Calculated properties

We ran DFT-PBEsol on wurtzite Zn<sub>0.67</sub>Mg<sub>0.33</sub>O with 4.17% of the anions replaced by S (unstressed single-domain crystal, disorder represented by a single Zn<sub>32</sub>Mg<sub>16</sub>O<sub>46</sub>S<sub>2</sub> quasirandom cell) (remark: not checked against measurements) and found that its e<sub>33</sub> is 1.39 C/m2, its e<sub>31</sub> is -0.62 C/m2, its e<sub>15</sub> is -0.45 C/m2 and its e31,f is -1.36 C/m2. We ran RPBE on Cu3Au-type ZrIr<sub>3</sub> (remark: not checked against measurements) and found that its ballistic-limit conductance per cross-sectional area, current crossing the (001) plane is 0.925 ×10¹⁵ S/m², its ballistic-limit conductance per cross-sectional area, current crossing the (110) plane is 0.897 ×10¹⁵ S/m², its ballistic-limit conductance per cross-sectional area, current crossing the (111) plane is 0.904 ×10¹⁵ S/m² and its orientation-averaged ballistic conductance per unit area is 0.910 ×10¹⁵ S/m². We ran r2SCAN+rVV10 on the reaction N-H* + Si2Cl6 → N-Si(SiCl3)Cl2* + HCl (first ligand exchange; SiCl3 = trichlorosilyl) on β-Si<sub>3</sub>N<sub>4</sub>(0001) surface with 6.0 NH<sub>2</sub>/nm² and 6.0 NH/nm² (surface cell area 1.50 nm²) and found that its ZPE correction to the activation barrier, relative to the adsorbed state is -0.14 eV, its zero-point correction to E<sub>TS</sub>, with the separated reactants as the zero of energy is -0.10 eV and its change in zero-point energy on adsorption, before reaction is 0.04 eV. When the gas-phase dissociative ionization e⁻ + Mo(CO)3(CNMe) → Mo(CO)2(CNMe) + CO⁺ + 2 e⁻ (CNMe: methyl isocyanide) is calculated with B2GP-PLYP-D3(BJ)//ωB97X-D3(BJ) (remark: not checked against measurements), the thermodynamic threshold energy at 0 K is 15.92 eV. When HF-treated amorphous InGaZnO<sub>4</sub> (bare before treatment, 6.0 HF/nm² adsorbed) (surface unit cell of 1.16 nm²) is calculated with r2SCAN+rVV10 (remark: a rebuilt layer, which a real surface needn't reach; from a provisional projection; one patch of a glass that a learned potential made), the mean F-In ICOHP (added F bonded to 1 In and 1 Zn) is -4.03 eV, the mean F-In bond order ICOBI (added F bonded to 1 In and 1 Zn) is 0.39, the mean F-Zn ICOHP (added F bonded to 1 In and 1 Zn) is -1.02 eV and the mean F-Zn bond order ICOBI (added F bonded to 1 In and 1 Zn) is 0.12. When an O atom (bonded to 2 In and 2 Zn; 3.68 Å from the defect) at interstitial H (charge +1; as a hydroxyl; nearest metals Zn at 2.5 Å, Zn at 2.6 Å, In at 2.8 Å, Zn at 2.8 Å and Zn at 2.9 Å) in amorphous In-Ga-Zn oxide (In:Ga:Zn = 1:1:2) is calculated with HSE06 on r2SCAN geometries (remark: such values missed their lab check; a learned potential made the glass), the NQCC C_Q for ¹⁷O is -3.93 MHz. We ran CCSD(T)//ωB97X-D3(BJ) on e + Se(SiH<sub>3</sub>)Cl → SiH<sub>3</sub> + SeCl+ + 2e (dissociative ionization, gas phase) (remark: not checked against measurements) and found that its thermodynamic threshold energy at 0 K is 12.31 eV. We ran RPBE//rev-vdW-DF2 on the elementary step SiH<sub>3</sub>N(C(CH<sub>3</sub>)(NCH<sub>3</sub>))(CH<sub>3</sub>)* → SiH<sub>3</sub>* + Me-amd* on CoSi(100) with mixed Co/Si termination (Me-amd: N,N'-dimethylacetamidinate) (remark: not checked against measurements) and found that its energy change of the surface reaction, each species adsorbed on its own is -0.54 eV. We ran ωB97M-V/SMD//B3LYP-D4 on the aqueous oxidation of the Si-H bond of Si(OSiH3)3-H (a cluster model of silicon's native oxide) by H2O2 with HCl (3 extra explicit H2O, preassociated etchant at 1 mol/L, multistep oxidation) (remark: this method missed its lab check; the change with temperature is unreliable) and found that its ΔG‡ at 80 °C (maximum rise in G from the reactants or any prior minimum) is 138.4 kJ mol⁻¹ and its log10(k<sub>Eyring</sub>/s⁻¹) per bond at 80 °C with 1 mol/L pre-associated etchant is -7.6. When gaseous CO2 (10 Pa in 100 Pa of N2) is calculated with unimolecular rate theory on r2SCAN-D4//PBE0-D3(BJ) (remark: the same calculation in ωB97M-V missed its lab check on main-group rates; the fastest channel needs a change of spin, so may be far slower), the log10 of an upper bound on the total one-step unimolecular decomposition rate in s⁻¹ at 100 °C is -68.5, the log10 of an upper bound on the total one-step unimolecular decomposition rate in s⁻¹ at 200 °C is -51.8, the log10 of an upper bound on the total one-step unimolecular decomposition rate in s⁻¹ at 300 °C is -41.0 and the log10 of an upper bound on the total one-step unimolecular decomposition rate in s⁻¹ at 400 °C is -33.4. We ran ωB97M-V//ωB97X-D3(BJ) on the gas-phase release of a singly charged fluorine cation from ZrOF⁺ to form ZrO (remark: not checked against measurements; a ground state's spin is unsure; spin-contaminated) and found that its E<sub>diss</sub> at 0 K is 16.61 eV. We ran DFT (LDA) on polar orthorhombic (Pca21) Hf0.5Zr0.5O2 with Mg on 3.12% of the cation sites and compensating vacancies on 1.56% of the O sites ((001) film at 0% biaxial strain, one quasi-random Zr16Hf15MgO63 cell, uniform polarization reversal through the tetragonal structure) (remark: the same calculation in r2SCAN+rVV10 missed its lab check; real films switch at far lower fields) and found that its forward intrinsic coercive field (maximum-slope estimate from the switching path) is 10.8 MV/cm and its homogeneous-switching coercive field from the path's steepest slope, backward is 9.8 MV/cm. When an In atom (neighbours O at 2.00, 2.06, 2.07, 2.19 and 2.64 Å; nearest metal Ga at 3.27 Å; 4.62 Å from the defect) at an O vacancy holding two H (charge +1; as H2; the missing O was bonded to 1 In and 2 Ga; nearest metals Ga at 2.1 Å, In at 2.5 Å, Ga at 2.6 Å, Ga at 2.9 Å and Ga at 3.4 Å) in amorphous multicomponent oxide with In, Ga and Zn cations in a mole ratio of 1:4:1 is calculated with HSE06 on r2SCAN geometries (remark: not checked against measurements; a learned potential made the glass; this method's Ga and In couplings were 30 to 70% too small in two measured radicals; the isotropic part lacks core polarization; this form is never the stable one in HSE06), the Fermi contact term for ¹¹⁵In is 75.0 MHz, the smallest-magnitude principal value of the ¹¹⁵In hyperfine tensor is 73.0 MHz, the ¹¹⁵In hyperfine coupling tensor principal component (intermediate in magnitude) is 73.0 MHz and the ¹¹⁵In HFCC (largest-magnitude principal component) is 78.0 MHz. We ran B3LYP-D4/C-PCM on the intermediate in the aqueous cleavage of the Si-O bond of SiH2(OSiH3)-OSiH3 (a cluster model of hydrogen silsesquioxane) by OH⁻ (3 further explicit waters, etchant at 1 mol/L, associative path; at this point: adduct) and found that its Si–O distance to the leaving group is 1.808 angstrom. We ran r2SCAN+rVV10 on rev-vdW-DF2 geometries on an ordered monolayer of the sulfonic acid C6H6O3S (R-SO3H → RSO3* + ½ H2, R = phenyl) on bare Cu(111) substrate (2-molecule cell, 5.21 molecules/nm²) (remark: this kind of calculation missed its lab check; such changes were mostly too negative) and found that its work function change upon coating is -1.96 eV. When the gas-phase reaction SbMe2I → SbMe2 + I is calculated with a collision-limit estimate on r2SCAN-D4//PBE0-D3(BJ) (remark: not checked against measurements), the log₁₀ of the upper-bound high-pressure-limit rate coefficient in s⁻¹ at 200 °C is -9.1, the log₁₀ of the upper-bound high-pressure-limit rate coefficient in s⁻¹ at 300 °C is -4.7 and the log₁₀ of the upper-bound high-pressure-limit rate coefficient in s⁻¹ at 400 °C is -1.6. When a B atom (bonded to 3 F, and to O of the surface) of intact adsorbed BF3 on amorphous HfO2 with 6.7 OH per nm² (coverage 0.84 per nm²) is calculated with r2SCAN ΔSCF on r2SCAN+rVV10 geometries (remark: its lab check passed, but had no case like this; one small patch, and a learned potential made the glass; a bond of the surface opens), the B 1s binding energy (referenced to the vacuum level of the adsorbate-free surface, calibrated to one measured line) is 198.63 eV. When F at an interstitial site in amorphous In-Ga-Zn oxide (In:Ga:Zn = 1:3:2 at. ratio) (site occupied as fluoride at defect charge -1, F lying 2.04 Å from one Zn and 2.22 and 2.23 Å from two In cations, electron chemical potential at the CBM, ½F<sub>2</sub> reference state) is calculated with HISS (remark: a learned potential made the glass; not checked against measurements; one site in one model), the ΔE<sub>f</sub> (charge -1) is -4.17 eV. When an isolated pair of neutral Ar and Ga atoms (lowest electronic state found, the interaction energy over the bare nuclei's repulsion) is calculated with scalar-relativistic r2SCAN (remark: not checked against measurements), the Coulomb screening factor for atoms 0.2 Å apart is 0.260, the Coulomb screening factor for atoms 0.25 Å apart is 0.200, the Coulomb screening factor for atoms 0.3 Å apart is 0.155, the Coulomb screening factor for atoms 0.35 Å apart is 0.122, the Coulomb screening factor for atoms 0.4 Å apart is 0.0990 and the Coulomb screening factor for atoms 0.45 Å apart is 0.0819. When a surface Ni atom (bonded to 6 Al and 4 Ni, and to Cl of the adsorbate; 0.1 Å below the adsorbate-free surface's top heavy atom) beside reacted GaCl3 (split into Cl2Ga (on Al and Ni) and Cl (on Al and Ni)) on clean (110)-oriented NiAl surface (surface concentration Γ = 1.08 nm⁻²) is calculated with PBEsol ΔSCF on r2SCAN+rVV10 geometries (remark: its lab check passed, but had no case like this; other products may be lower), the binding energy of the Ni 2p3/2 photoemission line (zero at the Fermi level, calibrated using one measured line) is 852.43 eV and the nickel 2p3/2 core-electron binding energy shift (ΔCEBE) from the same level in the substrate is -0.44 eV. We ran PBE0-D3(BJ) on the gas-phase reaction HfCl3(OiPr) → HfCl3 + OiPr and found that its Hf-O bond distance to the departing ligand in the reactant complex is 1.857 angstrom, its overall Wiberg-Mayer bond order between the leaving ligand and the rest of the complex is 1.18, its relaxed bond stiffness (inverse compliance) of the bond being cleaved is 502 N/m, its net charge on the dissociating ligand in the undissociated reactant from Bader analysis is -0.56 e and its electronic dissociation energy to unrelaxed fragments is 545 kJ mol⁻¹. When the gas-phase reaction Sc(MeCp)3 + H2O → Sc(MeCp)2(OH) + MeCpH is calculated with ωB97M(2)//PBE0-D3(BJ) (remark: not checked against measurements), the 298 K reaction enthalpy is -38.1 kJ mol⁻¹. We ran hybrid DFT (HSE06) on Ta incorporated on the Hf sublattice in ordered Hf<sub>0.5</sub>Zr<sub>0.5</sub>O<sub>2</sub> (space group No. 7) (chemically ordered alloy, most stable configuration at every charge state) (remark: the supercell may bias an open shell's anisotropy; not checked against measurements) and found that its shift of the defect formation energy on -1.5% hydrostatic volume change, q = -1, Fermi level pinned at the valence band maximum is 25 meV, its shift of the defect formation energy on +1.5% hydrostatic volume change, q = -1, Fermi level pinned at the valence band maximum is -14 meV, its strain-induced shift in formation energy under -2% in-plane biaxial strain on (001), q = -1, E<sub>F</sub> = E<sub>VBM</sub> is 0 meV, its strain-induced shift in formation energy under +2% in-plane biaxial strain on (001), q = -1, E<sub>F</sub> = E<sub>VBM</sub> is 6 meV, its ΔE^f (q = -1, E<sub>F</sub> = E<sub>v</sub>, σ ∥ [100], ε = -1%) is -34 meV and its ΔE^f (q = -1, E<sub>F</sub> = E<sub>v</sub>, σ ∥ [100], ε = +1%) is 30 meV. We ran r2SCAN+rVV10 on the etch step (*O)3Hf(OH) + HCl(g) → (*O)3HfCl + H2O(g) (HCl replacing OH; Hf in place of the reacting Si atom) on hydroxylated α-cristobalite SiO<sub>2</sub>(101) (4.9 OH/nm², single silanols) (1.63 nm² supercell) and found that its change in outward dipole moment per cell after the reaction step and removal of any gaseous product, relative to the surface before the step is -0.07 e Å.